Simulation summary

TiRuIrIn (space group R-3m) was studied in DFT (r2SCAN), where its volume equals 15.5 Å³/atom.

monoclinic molybdenum(VI) oxide (MoO3) (space group P2_1, #4) was studied in r2SCAN+D4, where its net magnetic moment equals 0.00 μB/atom.

trigonal SnSbTe4 (space group P-3m1, #164) was studied in r2SCAN+rVV10, where its volume equals 32.5 Å³/atom.

Within r2SCAN, from the optical spectrum, tetragonal Hg2Pd (space group P4/mmm, #123) is found to have a plasma energy of the free electrons of 6.04 eV.